Simulation summary

- C4H4N8 (P21/c), at 4 GPa: rVV10 (remark: doubtful) directionally averaged hole effective mass (harmonic mean) 2.223 m0
- double perovskite Ba2ZnMoO6: HSEsol calculated E_gap 3.68 eV
- NaSr2Fe2N3 (C2/c), -1.5% uniaxial strain along [100]: hybrid DFT (HSE06) magnetic moment per atom 0.00 μB per atom
- Sr2FeTaO6 (P4/mmm): DFT (PBEsol) density of electronic states g(E) within roughly 0.2 eV on either side of the Fermi level 0.266 states/eV per atom, DOS spin polarization near EF -42.75 %, maximum local spin moment 2.973 μ_B
- AuVF6 (R-3), at the lattice parameters of AgVF6: DFT (r2SCAN) stiffness matrix element C11 30.28 GPa, stiffness matrix element C12 22.50 GPa, stiffness matrix element C13 20.67 GPa, stiffness matrix element C33 31.07 GPa, stiffness matrix element C44 -1.29 GPa
- ordered Pb2CdSe2.5Te0.5 (P-3m1): hybrid DFT (HSE06) stiffness matrix element C13 39.83 GPa, stiffness matrix element C33 81.32 GPa, stiffness matrix element C44 30.24 GPa, Poisson's ratio (Hill) 0.300, longitudinal sound speed in the polycrystalline material 3.341 km/s, vt (polycrystal) 1.787 km/s
- CrZn (P4/nmm): MACE-MPA-0 (machine-learned potential) stiffness matrix element C44 62.60 GPa, Poisson's ratio (Hill) 0.251, longitudinal sound speed in the polycrystalline material 4.379 km/s, vt (polycrystal) 2.526 km/s, Debye temperature from elastic constants 350.3 K
- In2VAsO8 (I-4): DFT (r2SCAN) mass per unit volume 6.109 g/cm^3, average nearest-neighbor distance 1.806 Å, lattice parameter a 4.883 Å, cell parameter along the c axis 11.03 Å, mean In-site bond distance (CN = 8) 2.287 Å
- TiPdNiGa (F-43m): WC density of electronic states g(E) within roughly 0.2 eV on either side of the Fermi level 0.832 states/eV per atom, average Fermi velocity 2.837 10⁵ m/s
- Ta2CuCS2 (P3m1): DFT (PBEsol) density of electronic states g(E) within roughly 0.2 eV on either side of the Fermi level 0.247 states/eV per atom, modulus of rigidity (Hill average) 81.36 GPa, VRH-averaged elastic modulus E 211.9 GPa, stiffness matrix element C11 283.1 GPa, stiffness matrix element C12 94.59 GPa, stiffness matrix element C13 135.6 GPa
- W2TiS2Se4 (P3m1), -3.6% [11-20] uniaxial strain: mTASK density of electronic states g(E) within roughly 0.2 eV on either side of the Fermi level 0.166 states/eV per atom
- NiPd5Si3 (I-4m2), -1.5% uniaxial strain along [100]: r²SCAN+rVV10 V/N 14.7 Å^3/atom
- ordered In0.125Al0.875As0.875P0.125 (Cm), biaxially strained by -1.5% in the (100) plane: DFT (PBEsol) (remark: doubtful) electron band mass 0.32 m0
- PtAuF4 (C2/m): DFT (PBEsol) V/N 15.7 Å^3/atom
- PbSn2HgS4 (Cmmm): DFT (r2SCAN) ΔEf -0.37 eV/atom
- IrCo5Ag2 (Amm2): DFT (r2SCAN) V/N 13.1 Å^3/atom